DFT results

NpB6O12 (P1)
functional: r²SCAN+rVV10
formation energy: -2.63 eV per atom

ZnTeO4 (P4/m)
functional: GGA-PBEsol
formation energy: -1.10 eV per atom

CaRu2Ge2 (I4/mmm)
functional: r²SCAN
formation energy: -0.56 eV per atom

RbSbS3 (P21)
functional: r²SCAN
formation energy: -0.66 eV per atom

TeSeO4 (Pca21)
functional: r²SCAN+rVV10
formation energy: -0.92 eV per atom

Re2O7 (R-3)
functional: r²SCAN
formation energy: -1.60 eV per atom
experiment: Re2O7 (P212121): formation enthalpy = -1272.8 kJ/mol (298 K)

Bi2NiO6 (P321)
functional: r²SCAN+U
formation energy: -1.05 eV per atom

La2O2(CN2) (P-3m1)
functional: r²SCAN
formation energy: -2.33 eV per atom

Bi3Al3W2Se13 (P312)
functional: HSE06+D3
formation energy: -0.61 eV per atom

Ir2AgP2Cl (P4mm)
functional: r²SCAN
formation energy: -0.50 eV per atom

Mg2Ta2Mo3N8 (Cmc21)
functional: GGA-PBEsol
formation energy: -1.05 eV per atom

K3NaSn2S6 (C2/m)
functional: r²SCAN+rVV10
formation energy: -1.08 eV per atom

Hf4TlC3Bi (P21/m)
functional: GGA-PBEsol
formation energy: -0.73 eV per atom

Ba2AgReO6 (I4/m)
functional: r²SCAN
formation energy: -2.22 eV per atom

BeAl2C2 (P-3m1)
functional: r²SCAN
formation energy: -0.20 eV per atom

TaFeRuAl (F-43m)
functional: r²SCAN
formation energy: -0.53 eV per atom